{"compound": "extra In atom at an interstitial site near the amorphous HfO₂/amorphous In₃GaZn₂O₈ interface", "system": "depth 0.7 Å in amorphous In₃GaZn₂O₈ measured from interface 1, 5 O bonds in the +3 charge state, 1 Hf + 3 O + 1 Zn bonds in the +1 charge state", "method": "HISS", "remark": "one site in one model; one charge is only metastable; the glass itself may hold the carrier; the same calculation in HSE06 missed its lab check", "(+3/+2) charge transition level above the a-In₃GaZn₂O₈ VBM [eV]": 3.46}
{"compound": "N-on-O substitutional defect near the amorphous Al₂O₃/amorphous In₃GaZn₂O₈ heterointerface", "system": "0.2 Å from interface 1 in a-Al₂O₃, coordinated by 3 Al", "method": "HISS", "remark": "one site in one model; a metastable level in HSE06; the same calculation in HSE06 missed its lab check", "(+1/0) charge transition level above the a-In₃GaZn₂O₈ VBM [eV]": 1.93, "(0/-1) charge transition level above the a-In₃GaZn₂O₈ VBM [eV]": 2.09}